First-principles data

Compound, Symmetry, System, Theory, Result
In5AlP3Sb3, Cm, "Sn substituting for Sb (next to 4 In), 1 in 9", r2SCAN+D3(BJ), calculated gap between filled and empty levels 0.000 eV
Ir6Rh6TiAl3, #42, -, PBEsol, calculated band gap 0.0 eV
LaI3, #63, "sheet, 3-layer", LDA, ionization energy 6.2 eV
AlVO4, #13, "germanium at the aluminum position (Ge_Al), 1 in every 4 substituted", HSE06, substitution energy 3.3 eV